DFT results

DFT (PBEsol) gives MgSnP2O8 (C2/m) a strong-absorption edge at α = 10 × 10⁴ cm⁻¹ of 4.613 eV, a reflectivity at 589 nm of 8.502 %, an index of refraction at 589 nm of 1.823, a k at 589 nm of 0.000, an index of refraction at 193 nm of 1.875 and a k at 193 nm of 0.216. HSE06 hybrid DFT gives Cu2In2TeS3 (C2) a ΔHf of -0.5 eV/atom. rev-vdW-DF2 predicts that a W substitutional on Sc (W(Sc)) in NiAs-type scandium monotelluride (12.5% W-doped) has a N(E) within ~0.4 eV of EF of 0.726 states/eV per atom. r2SCAN meta-GGA gives a Si substitutional on O (Si(O)) in delafossite YCuO₂ (R3̄m) (1 of 14 replaced) a M_tot per cell of 2 μ_B and a maximum site-projected spin moment of 0.364 μ_B. r2SCAN+rVV10 predicts that Sc substituting for Bi in rhombohedral Bi2Se3 (R-3m) (12.5% Sc) has a cell length a of 4.116 angstrom, a lattice constant c of 29.14 angstrom, an average nearest-neighbor distance at the 6-coordinate dopant site of 2.760 angstrom and a relative change in volume per atom of -1.768 %. BEEF-vdW predicts that Ag2ZnSiSe2Te2 (Fmm2) has a N(E) within ~0.4 eV of EF of 0.102 states/eV per atom. HSE12 predicts that a neutral Sn-on-Pt antisite in ScPtNiSn (F-43m) (32-atom cell) has a N(E) within ~0.4 eV of EF of 0.301 states/eV per atom. HSE06 hybrid DFT predicts that the (010) surface of Ga₄BNP₄ (Cm) (7.2-Å-thick slab) has a calculated minimum direct energy gap of 1.894 eV. optB88-vdW gives a neutral Sc vacancy (V(Sc)) (4-fold site) in Sc₄SbS₂ (P2₁/m) (28-atom simulation cell, with respect to the elemental phases) (remark: doubtful: it includes the strain energy of another functional's geometry) an energy of formation of 1.6 eV. HSE06 hybrid DFT predicts that Ga₇N₂P₃As₂ (P1) has a calculated maximum bandgap in the neighbourhood of the Fermi energy of 0.732 eV and a calculated HOMO-LUMO gap of 0.732 eV. MS-PBEl predicts that IrSnTe₄ (C2/m) has a N(E) within ~0.2 eV of EF of 0.386 states/eV per atom. PET-OMAD-S+D3(BJ) (machine-learned potential) predicts that BeCuGaSe₃ (Cm) has a ΔHf of -0.5 eV/atom.